First-principles data

Ce-doped SnO<sub>2</sub> (P42/mnm, 3.12% of Sn sites substituted, 8.6×10²⁰ cm⁻³), periodic charge-neutral doping, pristine r2SCAN lattice constants, SOC not included by LAK on r²SCAN geometries (remark: not checked against measurements) -> mean energy of the lowest Ce f level in the conduction band (above the valence band edge) 2.46 eV, bottom of the lowest Ce f level in the conduction band (above the valence band edge) 2.46 eV, top of the lowest Ce f level in the conduction band (above the valence band edge) 2.46 eV, filling of the lowest Ce f level in the conduction band 0.0 %, share on Ce of the lowest Ce f level in the conduction band 100 %